DFT results

## Na2In2IrO6 (C2/m, monoclinic)
DFT (r2SCAN) results
theoretical band gap with spin-orbit coupling: 0.38 eV

## HfRu2IrB (P4/mmm)
DFT (r2SCAN) results
field gradient Vzz (Hf): 0.55 ×10²¹ V/m²
quadrupole coupling size (Hf): 45.0 MHz
highest NQR line (Hf): 9.64 MHz
field gradient Vzz (Ru): 4.72 ×10²¹ V/m²

## BaIrSbO6 (P312, trigonal)
r2SCAN shifted to the HSE06 gap results
direct absorption at 589 nm: 14 per μm

## IrPt5Zn6 (P2/m, monoclinic)
DFT (r2SCAN) results
field gradient Vzz (Ir): 19.1 ×10²¹ V/m²
field gradient's asymmetry (Ir): 0.23
quadrupole coupling size (Ir): 377 MHz
highest NQR line (Ir): 190 MHz

## Y2FeNi9 (Cmmm, orthorhombic)
r2SCAN + spin-orbit coupling results
magnetic anisotropy constant: 0.061 MJ/m³
magnetic anisotropy energy: 0.020 meV per magnetic atom
magnetic anisotropy field: 0.35 T
magnetic hardness parameter: 0.62
bound on the energy product: 39 kJ/m³

## YMn2Al9 (P6/mmm)
r2SCAN + spin-orbit coupling results
magnetic anisotropy constant: 0.042 MJ/m³
magnetic anisotropy energy: 0.026 meV per magnetic atom

## K2OsO2Br4 (I4/mmm, tetragonal), 189Os Mössbauer spectroscopy
r2SCAN+rVV10 results
quadrupole coupling (Os): -54.31 mm/s
field gradient Vzz (Os): -76.3 ×10²¹ V/m²
field gradient's asymmetry (Os): 0.00

## Nb2Co3Ni3 (Pmmm, orthorhombic)
r2SCAN + spin-orbit coupling results
magnetic anisotropy constant: 0.0007 MJ/m³
magnetic anisotropy energy: 0.0002 meV per magnetic atom

## Yb3Ge5 on top of H-terminated diamond(100)
DFT (r2SCAN) results
interface energy: 1.06 J/m²

## Ca2Pt3Sn (R-3m, rhombohedral)
DFT (r2SCAN) results
field gradient Vzz (Pt): -18.0 ×10²¹ V/m²
field gradient's asymmetry (Pt): 0.50

## Hf2ZrTaFe8 (P3m1, trigonal)
r2SCAN + spin-orbit coupling results
orbital moments (spins along c, Zr): -0.052 μB
orbital moments (spins along c, Ta): 0.017 μB
orbital moments (spins along a, Zr): -0.032 μB
orbital moments (spins along a, Ta): 0.000 μB

## zinc-blende InAs (F-43m), Ba on In's site
hybrid DFT (HSE06) results
transition level above valence band (+1/0): 0.27 eV
transition level below conduction band (+1/0): 0.16 eV

## CsAuP (Cmce, orthorhombic)
r2SCAN+rVV10 results
quadrupole coupling size (Au): 940 MHz
highest NQR line (Au): 475 MHz

## O-Ti glass (33.3 at.% Ti, balance O), point defect Ni_Ti, mean value for the sites sampled
hybrid DFT (HSE06) results
remark: this method failed its lab check; a learned potential made the glass
transition level above valence band (-1/-2): 1.56 eV
transition level below conduction band (-1/-2): 2.68 eV

## monoclinic HfO2 (P2_1/c, monoclinic), (H_i–O_i) defect complex
DFT (r2SCAN) results
metastable transition level above valence band (+1/0): 1.55 eV
metastable transition level above valence band (0/-1): 0.95 eV
metastable transition level above valence band (-2/-3): 2.64 eV

## TiFeCoGa (F-43m, cubic), p-type conduction
HSE06 + spin-orbit coupling results
Seebeck coefficient at 900 K (doping 1e+18 per cm³): 484 μV/K
Seebeck coefficient at 900 K (doping 1e+19 per cm³): 445 μV/K
Seebeck coefficient at 900 K (doping 1e+20 per cm³): 256 μV/K
Seebeck coefficient at 900 K (doping 1e+21 per cm³): 100 μV/K

## AgAuAl2O4 (P-6m2)
r2SCAN + spin-orbit coupling results
remark: The undoped crystal's own electrons and holes change the coefficient by 10 μV/K or more up to 10¹⁸ per cm³ at 600 K and up to 10¹⁹ at 900 K, and the second set's often at heavier doping and lower temperature too. Those values hang on the gap, and on giving electrons and holes the same relaxation time. r2SCAN usually makes a gap too narrow. HSE06 gives these bands a gap of 1.36 eV
undoped Seebeck coefficient (300 K): 57 μV/K

## clinopyroxene MgGeO3 (C2/c), Fe on Mg's site, site 4e at 0 0.09 0.25
r2SCAN with HSE06 band edges results
unpaired electrons (charge +2): 4

## LaMgCo (Cmcm)
DFT (r2SCAN) results
mean spins with what they induce (Co): 0.88 μB

## Ca2In17 (R-3m, rhombohedral)
DFT (r2SCAN) results
energy above hull: 50 meV/atom

## IrZn2Al (I4/mmm, tetragonal), 193Ir Mössbauer spectroscopy
DFT (r2SCAN) results
quadrupole splitting (Ir): -2.46 mm/s
field gradient Vzz (Ir): -16.0 ×10²¹ V/m²
field gradient's asymmetry (Ir): 0.00

## MgZr2C (R3m)
DFT (r2SCAN) results
theoretical band gap: 0.00 eV

## CaYIrGe2 (C2/m)
DFT (r2SCAN) results
universal anisotropy index: 1.2

## Mo2PtC (P-3m1)
DFT (r2SCAN) results
field gradient Vzz (Pt): -1.99 ×10²¹ V/m²
field gradient's asymmetry (Pt): 0.00

## Y2IrAuAl4 (Amm2)
DFT (r2SCAN) results
quadrupole coupling size (Au): 220 MHz
highest NQR line (Au): 111 MHz

## film of AlInAs2(001) [zincblende (100)] on MgGeAs2(001)
r2SCAN+rVV10 results
interface dipole: 0.34 eV

## MnRh4CuIn2 (P4/mmm, tetragonal)
r2SCAN + spin-orbit coupling results
magnetic anisotropy constant: 0.22 MJ/m³
magnetic anisotropy energy: 0.17 meV per magnetic atom

## α-BaCaAlF7, electrons as charge carriers
r2SCAN + spin-orbit coupling results
Seebeck coefficient at 900 K (doping 1e+18 per cm³): -554 μV/K
Seebeck coefficient at 900 K (doping 1e+19 per cm³): -357 μV/K
Seebeck coefficient at 900 K (doping 1e+20 per cm³): -171 μV/K

## Sc2MnRu3 (P6_3/mmc, hexagonal)
r2SCAN + spin-orbit coupling results
magnetic anisotropy constant: 0.98 MJ/m³
magnetic anisotropy energy: 0.59 meV per magnetic atom

## Gd2O3 (Ia-3), at 300 K
DFT (r2SCAN) results
median free path (heat carriers): 140 nm

## LiGeBO4 (I-4, tetragonal), point defect Sb_Ge, at the allowed chemical potentials that minimize its formation energy
r2SCAN with HSE06 band edges results
remark: further charges may be stable
formation energy with Fermi level in mid gap: 1.68 eV

## As2TeSe2 (C2/m), Ge on As's site, site 4i at 0.3 0 0.86
hybrid DFT (HSE06) results
transition level above valence band (+1/0): 0.34 eV
transition level below conduction band (+1/0): 0.66 eV
transition level above valence band (0/-1): 0.39 eV
transition level below conduction band (0/-1): 0.61 eV